We ran r²SCAN on LiPtBi [F-43m] and found that its average interband ε2 from 800 to 2500 nm is 17.8, its mean absorption cross section per unit volume of a small sphere in water at wavelengths from 700 to 1350 nm is 4.4 μm² per μm³ and its mean absorption cross section per unit volume of a small sphere in water at wavelengths from 400 to 700 nm is 38.3 μm² per μm³.
When orthorhombic Rh2TaB2 [Imm2] is calculated with r²SCAN, the net magnetization is 0.0 Bohr magnetons per atom.